DFT results

Calculations on Hg3Cd3SSe5 (P3m1) with DFT (PBEsol) yield a polycrystalline shear modulus in the Voigt-Reuss-Hill approximation of 14.34 GPa, an E_Hill of 39.43 GPa, an elastic constant C11 of 72.59 GPa, an elastic constant C12 of 45.61 GPa, an elastic constant C13 of 38.22 GPa and an elastic constant C33 of 84.04 GPa. With DFT (r2SCAN), we obtain for MoMnAs (P4/nmm) a net magnetization of 0.00 μ_B/atom.